Computed values

Q: What does harmonic transition-state theory on r2SCAN+rVV10//rev-vdW-DF2 give for the reaction Ru(C6H6)(chd)* + O* → Ru(cyclo[CCHCHCHCHCH])(chd)* + OH* on Ru(0001) (chd: 1,3-cyclohexadiene) (remark: the same calculation in rev-vdW-DF2 missed its lab check on barriers; an adsorbate's ring lies on the surface, and has nearly left its metal)?
A: The log10(k_rev/s⁻¹) at 300 °C, per site at unit coverages is -15.7.

Q: What does r²SCAN give for an O atom (bonded to 2 Zr at 2.04 to 2.10 Å and 1 Hf at 2.04 Å; 3.3 Å from the defect's centre; 3.9 Å into the orthorhombic Hf0.5Zr0.5O2 from the electrode's outer plane that the polarization points towards) at Si on Hf's site (2.0 Å into the orthorhombic Hf0.5Zr0.5O2 from the electrode's outer plane that the polarization points towards) in a stack of orthorhombic Hf0.5Zr0.5O2 capacitor with TiN(111) electrodes and an excess of 5.6 oxygen atoms per nm² (remark: one small model of the interface; the oxide has a head-to-head domain wall; includes a wider rearrangement of the stack; atoms move off their sites)?
A: The topological (Bader) charge of O in the ground state is -1.28 e.

Q: What does DD-PBE0 on HSE06 geometries give for a hydrogen–tungsten defect pair (H(i)–W(Hf)) in monoclinic hafnium(IV) oxide (charge +1, spin 1, about C1 symmetry, nucleus: W with 7 O at 2.01 to 2.19 Å, part of the defect and with the most spin)?
A: The net unpaired spin inside the atomic Voronoi polyhedron is 1.518 electrons.

Q: What does HISS give for nitrogen substituting for oxygen near the interface of amorphous Al2O3 on amorphous InGaZn4O7 (6.4 Å into the a-InGaZn4O7 from interface 1) (remark: one site in one model; a metastable level in HSE06; includes a wider rearrangement of the stack; the same calculation in HSE06 missed its lab check)?
A: The E(+4/+3) − EV, with EV of amorphous InGaZn4O7 is 1.66 eV and the E(+3/+2) − EV, with EV of amorphous InGaZn4O7 is 1.66 eV.

Q: What does HSE06 on r2SCAN geometries give for a Zn atom (bonded to 4 O; 3.64 Å from the defect) at an O vacancy (charge +2; the missing O was bonded to 2 In and 1 Zn; nearest metals Zn at 2.3 Å, In at 2.3 Å, In at 2.8 Å, In at 3.1 Å and In at 3.2 Å) in amorphous In-Ga-Zn-O (In:Ga:Zn = 2:1:3) (remark: such values missed their lab check; a learned potential made the glass; the sign means little, as η is near 1)?
A: The ⁶⁷Zn NMR quadrupolar coupling parameter C_Q is -12.5 MHz.

Task: estimate the r2SCAN+rVV10 result for Mg-Ta co-doped h-BN-like AlN (25% Mg, 12.5% Ta of cation sites), constrained to be planar (epitaxially strained to the (0001) plane of the wurtzite phase at -3% biaxial strain, single Al30Mg12Ta6N48 SQS) (remark: not checked against measurements).
Answer: a lattice parameter 3.121 Å and unit-cell edge c 4.657 Å

Q: What does LC-ωPBE-D3(BJ)/SMD//B3LYP-D4 give for the aqueous cleavage of the Si-Si bond of SiH(OSiH3)2-SiH3 (a cluster model of silicon's native oxide) by F⁻ with NH4⁺ (reactants plus 3 explicit H2O, preformed etchant complex conc. 1 M, associative mechanism) (remark: this method missed its lab check; B3LYP-D4 and ωB97M-V disagree, so the saddle may be misplaced)?
A: The Gibbs energy of activation at 25 °C taken as the largest increase from the reactants or any preceding minimum is 71.9 kJ/mol and the log10 of the Eyring rate constant per bond (s⁻¹) at 25 °C and 1 M preassociated etchant is 0.2.

Q: What does HISS give for zinc substituting for hafnium near the interface of amorphous HfO2 on amorphous InGa3Zn2O8 (a-HfO2 side, 2.5 Å from interface 2, site with 6 O nearest neighbors) (remark: one site in one model; a metastable level in HSE06; not converged with the cell's size; the same calculation in HSE06 missed its lab check)?
A: The E(-1/-2) − EV, with EV of amorphous InGa3Zn2O8 is 1.66 eV.

Task: estimate the r2SCAN+rVV10 result for the arsenic dangling bond with two Ga and one In back-bond neighbors near the interface between Al2O3 and In0.5Ga0.5As(110) (1.1 Å into the In0.5Ga0.5As from interface 2, the lower (110) face of In0.5Ga0.5As against Al2O3, total charge 0, reaction: As-H + H2O → As-OH + H2) (remark: one path at one site in one model; an end point may not be fully relaxed; not checked against measurements).
Answer: EFS relative to isolated neutral passivated site + H2O(g) 0.38 eV

Task: estimate the HSE06 ΔSCF on r2SCAN+rVV10 geometries result for a Cl atom (bonded to Si; accepting an H bond from O) of intact adsorbed Si(nPr)Cl3 on hydroxylated monoclinic ZrO2(-111) surface (4.5 bridging OH/nm²) (coverage = 0.75/nm2) (remark: not checked against measurements; partly dissociated, with a bond stretched by over 18%; at best metastable, as a reacted form is lower; a bond of the surface opens).
Answer: Cl 2p3/2 core-level shift relative to Cl bonded to Si in gas-phase Si(nPr)Cl3 -3.12 eV

Q: What does TASK on r2SCAN geometries give for Si3Ge:Sb (P-4m2, [Sb] = 1.9×10²⁰ cm⁻³, 1.56% of Ge sites) (ordered alloy supercell, periodic charge-neutral doping, pristine r2SCAN lattice constants, SOC not included) (remark: not checked against measurements)?
A: The cell volume times rms matrix element of the dopant potential between conduction states separated by 0.40 Å⁻¹ and lying 0.20 eV from the band edge is 54 eV Å³.

Task: estimate the binary-encounter-Bethe (BEB) theory on G0W0 levels//ωB97X-D3(BJ) result for gaseous PbO (name: lead monoxide) (remark: not checked against measurements; too low, as an outer core shell is left out).
Answer: electron-impact TICS at 10 eV 0.167 Å², electron-impact TICS at 12 eV 0.878 Å², electron-impact TICS at 15 eV 1.85 Å², electron-impact TICS at 20 eV 3.30 Å², electron-impact TICS at 30 eV 5.02 Å² and electron-impact TICS at 50 eV 6.24 Å²

Task: estimate the r2SCAN on r2SCAN+rVV10 geometries result for the adsorbed product of the step RuCp2 → C10H9Ru* + H* (RuCp2 dissociates at a C-H bond of a ring) on (111) surface of platinum with 25% of its fcc hollows occupied by oxygen in a 2×2 superstructure (coverage = 0.94/nm2) (remark: the program warned about the relaxation's electronic state; the product may have lower forms).
Answer: WF after adsorption 3.59 eV

Q: What does PBEsol ΔSCF on r2SCAN geometries give for C on O's site next to Ta on Hf's site in HfZrO4 (space group Pc) (polar orthorhombic phase, Hf and Zr in alternate (001) planes, charge -3, on the O site with 2 Hf at 2.13 to 2.25 Å and 2 Zr at 2.13 to 2.26 Å, atom: O with 1 Hf at 2.05 Å, 1 Ta at 2.13 Å, 2 Zr at 2.18 to 2.44 Å and 3 O at 2.46 to 2.56 Å, 2.1 Å from the defect) (remark: such values missed their lab check)?
A: The O 1s core-level shift relative to the same site in the perfect crystal is -0.22 eV and the O 1s XPS chemical shift vs. the mean of all oxygen sites in the defect-free crystal is -0.44 eV.

Task: estimate the harmonic transition-state theory on r2SCAN+rVV10//rev-vdW-DF2 result for the reaction CH3C(CH2)C(CH3)CH3* → dmbd* + H* on Al/Ru-terminated RuAl(110) (dmbd: 2,3-dimethylbutadiene) (remark: the same calculation in rev-vdW-DF2 missed its lab check on barriers; the slab's lower magnetic state isn't used).
Answer: log10 k_fwd (s⁻¹) at 200 °C 11.5, log10 k_fwd (s⁻¹) at 300 °C 11.7, log10 k_fwd (s⁻¹) at 400 °C 11.8 and log10(k_rev/s⁻¹) at 300 °C, per site at unit coverages 7.0

Task: estimate the r2SCAN ΔSCF on r2SCAN+rVV10 geometries result for a C atom (bonded to O and 2 Co, and to N of the surface) of intact adsorbed dicobalt hexacarbonyl tert-butylacetylene on pristine β-Si3N4(0001) (coverage = 0.67/nm2) (remark: not checked against measurements; the surface is metastable, as it has a lower form; partly dissociated, with a bond stretched by over 18%; at best metastable, as a reacted form is lower; a bond of the surface opens).
Answer: initial-state part of the C 1s shift (relative to C bonded to O and Co in gaseous CCTBA, a mean over 6 such atoms) 1.11 eV

Task: estimate the ωB97M-V//ωB97X-D3(BJ) result for the gas-phase abstraction Cu(iPr-amd) + Cl → Cu(CH3CH(CH3)NC(CH2)NCH(CH3)CH3) + HCl (iPr-amd: N,N'-diisopropylacetamidinate).
Answer: Eckart tunneling coefficient of the highest-lying transition state at 100 °C 1, Eckart tunneling coefficient of the highest-lying transition state at 200 °C 1, Eckart tunneling coefficient of the highest-lying transition state at 300 °C 1 and Eckart tunneling coefficient of the highest-lying transition state at 400 °C 1

Task: estimate the HISS result for Ti on Zn's site in zinc-blende ZnS (space group F-43m) (net spin 0 μB at charge +2 and 1 μB at charge +1) (remark: this method missed its lab check).
Answer: (+2/+1) CTL above the VBM 0.47 eV and (+2/+1) CTL below the CBM 3.45 eV

Task: estimate the HSE06 result for a vacant nitrogen site (Va(N)) in h-boron nitride (overall spin moment 0 μB when the defect charge is +1, 1 μB when it is 0).
Answer: mass-weighted displacement ΔQ between charge states +1 and 0 1.72 amu^½ Å and maximum displacement of any atom between the q = +1 and q = 0 geometries 0.26 Å

Q: What does r2SCAN molecular dynamics give for the recoil ejection of SiBr from the surface of initially clean Si(100)-p(2×2) (asymmetric dimers) with 3.4 HBr/nm² added (single trajectory, recoil energy 19.03 eV, whole SiBr group kicked along the outward surface normal, 3 Si–Si bonds to the surface, group's Si atom 2.07 Å below the topmost atom, 1.18 nm² cell, 0 K)?
A: The greatest atomic displacement in the substrate at the instant the recoiling SiBr escapes is 0.95 Å.

Task: estimate the r2SCAN+rVV10 on r2SCAN geometries result for an extra Ni atom in amorphous GeSe (charge 0, mean over cells' lowest sites) (remark: not checked against measurements; a learned potential made the glass).
Answer: solution energy relative to bulk Ni -0.39 eV and solution energy (atomic Ni reference) -5.23 eV

Task: estimate the HSE06 on r2SCAN geometries result for a Ga atom (bonded to 4 O; 2.81 Å from the defect) at interstitial H (charge -1; as a hydroxyl; nearest metals Zn at 2.3 Å, Ga at 2.3 Å, In at 2.5 Å, Ga at 2.8 Å and Ga at 3.0 Å) in amorphous In-Ga-Zn oxide (In:Ga:Zn = 1:4:1) (remark: such values missed their lab check; a learned potential made the glass; metals trap two of the electrons, and in HSE06 such forms are almost never as stable as charge +1).
Answer: gallium-71 quadrupolar coupling C_Q -13.2 MHz

Task: estimate the LAK on r2SCAN geometries result for heavily doped CdTe (F-43m) with 3.12% substitution of Cd by Li ([Li] = 4.5×10²⁰ cm⁻³) (without spin-orbit coupling, r2SCAN+rVV10 cell size and shape kept as before doping, periodically spaced neutral dopants) (remark: not checked against measurements).
Answer: Fermi energy measured down from the top of the valence band in the dopant-free host with as many holes and a uniform neutralizing background 0.125 eV

Q: What does r2SCAN + Kubo-Greenwood on PBEsol geometries give for randomly distributed Ti_Cu substitutional defects in copper (Cu) (space group No. 225) (12.0 defects per 100 lattice sites, static lattice, directionally averaged)?
A: The electrical resistivity in the T → 0 limit is 114 uOhm cm and the residual resistivity per unit defect concentration is 9.5 μΩ cm per % of sites.

Q: What does r2SCAN+rVV10 give for a neutral N atom on Ge's site in clean Ge(111) 2×2 surface with Ge adatoms (A = 1.66 nm² per surface cell) (remark: this method missed its lab check; may include the trapping of the dopant's carrier)?
A: The segregation energy from the sixth atomic layer to the top atomic layer (a threefold site), negative if favourable is -1.59 eV and the total-energy difference E_3rd layer − E_6th layer is -0.79 eV.

Q: What does PBEsol give for Nb7B4C4 (space group No. 71) (r²SCAN geometry, a < b < c setting)?
A: The specific Sharvin conductance, (001) plane is 0.157 ×10¹⁵ S/m², the specific Sharvin conductance, (100) plane is 0.477 ×10¹⁵ S/m², the specific Sharvin conductance, (010) plane is 0.420 ×10¹⁵ S/m², the specific Sharvin conductance, (110) plane is 0.430 ×10¹⁵ S/m², the specific Sharvin conductance, (101) plane is 0.475 ×10¹⁵ S/m² and the specific Sharvin conductance, (011) plane is 0.418 ×10¹⁵ S/m².

Task: estimate the ωB97X-D3(BJ) result for the gas-phase insertion Al(CH3CH(CH3)O)(CH3)2 + GeH2 → Al(CH3CH(CH3)O)(GeH2CH3)(CH3).
Answer: q_Hirshfeld(Al) in the product 0.52 e and q_Hirshfeld(Ge) in the product 0.12 e

Q: What does transition-state theory on r2SCAN+rVV10 give for a single antimony adatom at an A-type step, with its square microfacet, on Au(111) (remark: this method missed its lab check on barriers)?
A: The hopping rate per path for step descent at 25 °C is 9000 s⁻¹, the hopping rate per path for step descent at 100 °C is 440000 s⁻¹, the hopping rate per path for step descent at 250 °C is 3.7e+07 s⁻¹ and the hopping rate per path for step descent at 400 °C is 4.4e+08 s⁻¹.

Task: estimate the r²SCAN result for an O atom (bonded to 3 Ga; 2.82 Å from the defect) at an O vacancy holding one H (charge -1; as H on metal; the missing O was bonded to 3 Ga; nearest metals Ga at 2.0 Å, Ga at 2.0 Å, Ga at 2.6 Å, In at 3.2 Å and Ga at 3.3 Å) in amorphous ternary oxide containing indium and gallium in a mole ratio of 1 to 2 (remark: not checked against measurements; a learned potential made the glass; metals trap two of the electrons, and in HSE06 such forms are almost never as stable as charge +1; without the cell's charged background, about 0.2 eV higher per unit of positive charge; with the core hole its sign may differ).
Answer: initial-state O 1s core-level binding energy shift relative to the O average in the defect-free film -0.05 eV and O 1s binding energy shift without final-state effects, relative to the same atom in the absence of the defect -0.22 eV

Q: What does rev-vdW-DF2 give for an ordered monolayer of the thiol C18H38S (R-SH → RS* + ½ H2, R = octadecyl) on bare WC(0001), ending in W (remark: not checked against measurements; a small difference, which magnifies errors)?
A: The grafting energy per additional molecule between grafting densities of 3.90 and 4.55 nm⁻² (negative = favourable) is -3.5 eV and the grafting energy per additional molecule between grafting densities of 4.55 and 5.47 nm⁻² (negative = favourable) is -1.9 eV.

Q: What does HSE06 on r2SCAN geometries give for an O atom (bonded to 2 In and 2 Zn at 1.92 to 2.24 Å) in amorphous ternary oxide containing indium and zinc in a mole ratio of 1 to 1 (defect-free quenched configuration #5) (remark: such values missed their lab check; a learned potential made the glass)?
A: The ¹⁷O NMR quadrupolar coupling parameter C_Q is -1.26 MHz.

Q: What does LDA on PBEsol geometries give for Mo48Si12O40 (amorphous) (melted and then quenched) (remark: its elements have begun to separate, so it may depend on the cell's size; a learned potential made the glass)?
A: The D(EF) is 0.39 states/(eV atom).